Calculations on RbCa2Cl5 (space group Immm, #71) (pressurized to 1.5 GPa) with r2SCAN yield a computed smallest direct gap of 5.348 eV.
With PBEsol, we obtain for Cd5BeS4Se2 (space group Pmm2) an electron effective mass of 0.12 electron masses.
Calculations on CaZn4Se5 (space group I-4m2) with PET-OMAD-S (machine-learned potential) yield a volume of 24 Å³ per atom.
With GFN1-xTB (tight binding), we obtain for W3S8O (space group Cmmm) (at 2 GPa) a volume of 26 Å³ per atom.
With PET-OMat-S (machine-learned potential), we obtain for Hf2W (space group C2/m, #12) a formation energy of 0.1 eV per atom.
With OFR2, we obtain for AlHfZn (space group I4mm, #107) a density of states within about 0.2 eV of the Fermi level of 0.514 states/eV per atom and a mean Fermi velocity of 5.137 10⁵ m/s.
With N12, we obtain for Rh3Ag (space group Cmmm, #65) a formation energy of 0.2 eV per atom.
With mBJ, we obtain for 2H-copper aluminum dioxide (+0.8% (10-10) biaxial strain) a computed smallest direct gap of 3.245 eV.